Computed values

Task: estimate the DD-PBE0 on HSE06 geometries result for interstitial Ta in 4H-SiC (P63mc) (4H polytype, charge +2, spin 1/2, about Cs symmetry, nucleus: Si with 3 C at 1.76 to 1.92 Å and 1 Ta at 2.26 Å, 2.26 Å from the atom with the most spin) (remark: the isotropic part lacks core polarization).
Answer: A_iso(²⁹Si) 8.26 MHz and silicon-29 dipolar hyperfine coupling constant (A∥ − A_iso)/2 2.43 MHz

Q: What does HSE give for selenium at a substitutional site paired with gold at a substitutional site in diamond cubic elemental silicon (Fd-3m, #227) (charge +1, spin 1, about C3v symmetry, nucleus: Si with 4 Si at 2.35 to 2.36 Å, 5.84 Å from the atom with the most spin, mean of 3 alike) (remark: the ground state is unsure; the isotropic part lacks core polarization)?
A: The A_iso(²⁹Si) is -5.89 MHz and the silicon-29 dipolar hyperfine coupling constant (A∥ − A_iso)/2 is -1.42 MHz.

Q: What does PBEsol on HSE06 geometries give for a palladium-for-silicon substitution in zinc-blende Si0.5Ge0.5 (an ordered alloy, charge -1, spin 1/2, about C1 symmetry, nucleus: Si with 4 Ge at 2.40 to 2.41 Å, 3.79 Å from the atom with the most spin) (remark: not the lowest state that a search found; the ground state is unsure; sensitive to the k-mesh; rough, as it's sensitive to the k-mesh; the isotropic part lacks core polarization)?
A: The A_iso(²⁹Si) is -10.8 MHz and the silicon-29 dipolar hyperfine coupling constant (A∥ − A_iso)/2 is -1.89 MHz.

Task: estimate the r2SCAN on HSE06 geometries result for a silicon-for-hafnium substitution paired with a scandium-for-hafnium substitution in ordered Hf0.5Zr0.5O2 (Pc, #7) (polar orthorhombic phase, Hf and Zr in alternate (001) planes, charge 0, spin 1/2, about C1 symmetry, nucleus: Si with 6 O at 1.76 to 1.88 Å, part of the defect, 1.76 Å from the atom with the most spin) (remark: a lower, rearranged state exists; the isotropic part lacks core polarization).
Answer: A_iso(²⁹Si) 31.2 MHz and silicon-29 dipolar hyperfine coupling constant (A∥ − A_iso)/2 -0.54 MHz

Q: What does r2SCAN on HSE06 geometries give for a silicon-for-gallium substitution paired with a carbon-for-oxygen substitution in β-gallium sesquioxide (C2/m, #12) (charge 0, spin 1/2, on the Ga site with 4 O at a mean 1.84 Å and the O site with 3 Ga at a mean 1.87 Å, about C1 symmetry, nucleus: Si with 3 O at 1.67 to 1.68 Å and 1 C at 1.77 Å, part of the defect, 1.77 Å from the atom with the most spin) (remark: the isotropic part lacks core polarization)?
A: The A_iso(²⁹Si) is 48.5 MHz and the silicon-29 dipolar hyperfine coupling constant (A∥ − A_iso)/2 is -2.39 MHz.

Q: What does DD-PBE0 on HSE06 geometries give for an yttrium-for-hafnium substitution paired with a nitrogen-for-oxygen substitution in hafnium(IV) silicate (I41/amd, #141) (charge 0, spin 1, about Cs symmetry, nucleus: Si with 3 O at 1.58 to 1.60 Å and 1 N at 1.77 Å, 1.77 Å from the atom with the most spin) (remark: the isotropic part lacks core polarization)?
A: The A_iso(²⁹Si) is 25.3 MHz and the silicon-29 dipolar hyperfine coupling constant (A∥ − A_iso)/2 is -0.33 MHz.

Task: estimate the r2SCAN on HSE06 geometries result for a hafnium-for-silicon substitution paired with a boron-for-silicon substitution in α-quartz silicon(IV) oxide (charge 0, spin 1/2, about C1 symmetry, nucleus: Si with 4 O at 1.60 to 1.65 Å, 3.02 Å from the atom with the most spin) (remark: the isotropic part lacks core polarization).
Answer: A_iso(²⁹Si) 14.8 MHz and silicon-29 dipolar hyperfine coupling constant (A∥ − A_iso)/2 -0.62 MHz